Computed values

Calculations on the gas-phase addition MoO2I2 + HCHO → Mo(HCOO)(OH)I2 with PBE0-D3(BJ)//ωB97X-D3(BJ) (remark: not checked against measurements) yield an enthalpy change at 298 K from the separated reactants to the singlet activated complex of step 1 of 2 of 67.8 kJ/mol. With ωB97M-V//ωB97X-D3(BJ), we obtain for the reaction of TiI4 with N2H4 to form Ti(NH2NH)I3 and HI in the gas phase (remark: this method missed its lab check on activation energies) an enthalpy change at 298 K from the separated reactants to the singlet activated complex of step 1 of 2 of -24.7 kJ/mol. With PBE0-D3(BJ)//ωB97X-D3(BJ), we obtain for the gas-phase reaction RuCp2 + Si(NH2)4 → Ru(NH2)Cp + Si(NH2)3(cyclo[CHCHCHCHCH]) (second reactant: a molecular model of an amino group; surface modeled: silicon nitride) (remark: not checked against measurements; another of the model's groups binds in the highest saddle, which may lie too low) an enthalpy change at 298 K from the separated reactants to the singlet activated complex of step 2 of 2 of 270.3 kJ/mol. Calculations on the insertion channel of the gas-phase SiF2 + MoO2Br2 reaction leading to MoO2(SiBrF2)Br with ωB97M-V//ωB97X-D3(BJ) (remark: this method missed its lab check on activation energies; a lower saddle may exist; part of the path wasn't followed, so the barrier may be higher) yield an enthalpy of the singlet transition state relative to the separated reactants at 298 K of 5.8 kJ/mol. Calculations on the protonolysis channel of the gas-phase PtCl2(CO)2 + CH3CH(CH3)OH reaction leading to Pt(CH3CH(CH3)O)Cl(CO)2 + HCl with PW6B95-D3(BJ)//ωB97X-D3(BJ) (remark: the same calculation in ωB97M-V missed its lab check on activation energies) yield an enthalpy change at 298 K from the separated reactants to the singlet activated complex of step 2 of 2 of 76.3 kJ/mol. Calculations on the gas-phase oxidative addition of H2 to Ir(CH2CHCH2)(CO)2 to form IrH2(CH2CHCH2)(CO)2 with PW6B95-D3(BJ)//ωB97X-D3(BJ) (remark: the same calculation in ωB97M-V missed its lab check on activation energies; DFT didn't confirm the whole path) yield an enthalpy change at 298 K from the separated reactants to the singlet activated complex of step 1 of 2 of 20.9 kJ/mol. Calculations on the reaction IrF6(g) + SiH3N(CH3)2(g) → Ir(N(CH3)2)F5(g) + SiH3F(g) (ligand exchange) with PBE0-D3(BJ)//ωB97X-D3(BJ) (remark: not checked against measurements; part of the path wasn't followed, so the barrier may be higher; strong spin-orbit coupling is left out) yield a transition-state enthalpy at 298 K (relative to the separated reactants, doublet path) of -4.5 kJ/mol. With PBE0-D3(BJ)//ωB97X-D3(BJ), we obtain for the gas-phase protolysis CoCp2 + HI → CoCpI + CpH (remark: the same calculation in ωB97M-V missed its lab check on activation energies) a transition-state enthalpy at 298 K (relative to the separated reactants, doublet path, step 1 of 2) of 34.4 kJ/mol. Calculations on the gas-phase ligand exchange Pt(CH3)2(cod) + AlH3 → PtH(CH3)(cod) + AlH2(CH3) (cod: 1,5-cyclooctadiene) with PBE0-D3(BJ)//ωB97X-D3(BJ) (remark: not checked against measurements; one step's saddle wasn't found in DFT) yield an enthalpy change at 298 K from the separated reactants to the singlet activated complex of step 1 of 2 of -61.5 kJ/mol. With ωB97M-V//ωB97X-D3(BJ), we obtain for the gas-phase ligand exchange Ru(CH3)Cp(CO)2 + AlH3 → RuH(CH3)(CO)2 + AlH2Cp (remark: not checked against measurements) an enthalpy change at 298 K from the separated reactants to the singlet activated complex of step 1 of 2 of 46.2 kJ/mol. Calculations on the gas-phase ligand-exchange reaction Ti(CH3)Cl3 + BH3 → TiHCl3 + BH2CH3 with ωB97M-V//ωB97X-D3(BJ) (remark: not checked against measurements; part of the path wasn't followed, so the barrier may be higher) yield an enthalpy of the singlet transition state relative to the separated reactants at 298 K of 4.1 kJ/mol. With r²SCAN-D4//ωB97X-D3(BJ), we obtain for the gas-phase silylation Rh(CH2CHCH2)(CO)2 + SiH4 → Rh(SiH3)(CO)2 + CH3CHCH2 (remark: not checked against measurements) an enthalpy change at 298 K from the separated reactants to the singlet activated complex of step 1 of 2 of 18.1 kJ/mol. With PBE0-D3(BJ)//ωB97X-D3(BJ), we obtain for the gas-phase ligand exchange Ir(acac)(CO)2 + BH3 → IrH(CO)2 + BH2OC(CH3)(CHC(CH3)(O)) (acac: acetylacetonate) (remark: not checked against measurements) an enthalpy change at 298 K from the separated reactants to the singlet activated complex of step 2 of 2 of -49.4 kJ/mol. Calculations on the gas-phase ligand exchange MoBr4 + AlH3 → MoHBr3 + AlH2Br with PBE0-D3(BJ)//ωB97X-D3(BJ) (remark: not checked against measurements; the saddle lies below the separated products; part of the path wasn't followed, so the barrier may be higher) yield a transition-state enthalpy at 298 K (relative to the separated reactants, triplet path) of -68.5 kJ/mol. Calculations on the gas-phase reaction Mo(MeCp)(CO)2(NO) + Si(NH2)4 → Mo(NH2)(CO)2(NO) + Si(NH2)3(cyclo[C(CH3)CHCHCHCH]) (second reactant: a molecular model of an amino group; surface modeled: silicon nitride) with PBE0-D3(BJ)//ωB97X-D3(BJ) (remark: not checked against measurements; another of the model's groups binds in the highest saddle, which may lie too low) yield an enthalpy change at 298 K from the separated reactants to the singlet activated complex of step 2 of 2 of 136.9 kJ/mol. Calculations on the gas-phase oxygen atom transfer (OAT) reaction of VOCl3 with CO forming VCl3 and CO2 with PW6B95-D3(BJ)//ωB97X-D3(BJ) (remark: the same calculation in ωB97M-V missed its lab check on activation energies; spin-contaminated; part of the path wasn't followed, so the barrier may be higher) yield an enthalpy of the singlet transition state relative to the separated reactants at 298 K of 132.4 kJ/mol.